Simulation summary

## Cu2Ga2Se3S in C2, at 600 K
r²SCAN results
lattice thermal conductivity: 3.2 W/(m K)
isotopically pure lattice thermal conductivity: 3.2 W/(m K)
lattice thermal conductivity in 100 nm grains: 1.8 W/(m K)
lattice thermal diffusivity: 1.6 mm²/s
isochoric heat capacity: 1.94 MJ/(m³ K)
heat capacity weighted anharmonic linewidth percent of frequency: 5.6